At the DFT-r2SCAN level, the (-111) surface of AlNbO3 [P-1] shows an ionization energy of 4.5 eV.
At the DFT-r2SCAN level, a (31-1)-oriented surface of Ba2Pb3O8 [C2/m] shows an ionization energy of 6.2 eV.